Simulation summary

hexagonal Ba2AgCuP2 (space group P-6m2); PET-OMat-S (machine-learned potential); second-order elastic constant C44 30.09 GPa; polycrystalline Poisson's ratio ν (Hill average) 0.253; longitudinal wave velocity of the polycrystalline aggregate 4.143 km s⁻¹; S-wave velocity of the polycrystalline material 2.382 km s⁻¹; Debye temperature (elastic) 268.2 K
CsHI2 (space group C2/c); r2SCAN+rVV10; cell volume per atom 45.0 Å^3/atom
fcc palladium, ε_biax = +1.5% in the (111) plane, all other strains zero; DFT-r2SCAN; ρλ figure of merit for basal-plane transport 4.785 10⁻¹⁶ Ω m²; ρ0λ along c 4.191 10⁻¹⁶ Ω m²; energy relative to the unstrained structure 8.230 meV atom⁻¹; average in-plane stress (tensile positive) 5.518 GPa
Ti4Si3GeSe4 (space group I-42m), on the lattice of Ti4Si3GeTe4; DFT-PBEsol; mean nearest-neighbor separation 2.652 Å; mean bond length between the Se site and its 4 nearest neighbours 2.729 Å
AlN (space group F-43m), +2% biaxial strain in the (001) plane, other dimensions held; GW (G0W0 from PBE); calculated VBM–CBM gap 4.46 eV [measured: unstrained AlN (zincblende, F-43m): band gap 5.34 eV]
orthorhombic Mg2ZnO3 (space group Immm), 4 GPa; HSE06+BSE; n_BSE(589 nm) 1.947
In2Al5As4Bi3 (space group R3m), +1.6% uniaxial strain along [1-100]; DFT-r2SCAN; min. optical phonon freq. at Γ (imag. as negative) 18.34 cm⁻¹
cubic KYRuH6 (space group F-43m); DFT (LDA); cell volume per atom 10.1 Å^3/atom
monoclinic CaZnP (space group C2/m), +1% [010] uniaxial strain; HSE12s; min. optical phonon freq. at Γ (imag. as negative) 124.0 cm⁻¹
monoclinic InSbS4 (space group P2/m), -1% [010] uniaxial strain; rVV10; cell volume per atom 23.4 Å^3/atom
monoclinic CsRbAuSb (space group P21/m); SevenNet-0+D3(BJ) (machine-learned potential) (remark: doubtful: it relaxed to a cell whose proportions differ from the given one's by over 8%); cell volume per atom 37.8 Å^3/atom
monoclinic Hf2AlN (space group C2/m); BEEF-vdW; average DOS within approximately ±0.4 eV of the Fermi level 0.367 states/eV per atom
InSn (space group P63/mmc); DFT-HSE06; calculated VBM–CBM gap 0.00 eV [measured: InSn (phase not stated): band gap 0 eV (a metal, no gap)]
tetragonal Nb4N5 (space group I4/m), (001)-plane biaxial strain: +1.6%; LAK; calculated VBM–CBM gap 0.00 eV
rhombohedral CoPdNi2 (space group R3m), (0001)-plane biaxial strain: +2.4%; EAM (force field) (remark: without LO-TO splitting); highest optical phonon frequency at Γ 291 cm⁻¹
Rb2HfCl6 (space group R-3); DFT-r2SCAN; static dielectric constant κ 7.1